PBE+D3(BJ) predicts that a 2D sheet of C2 Sb1 V1 (space group R3m) (2 ML) (remark: doubtful) has an electron affinity of 5.43 eV.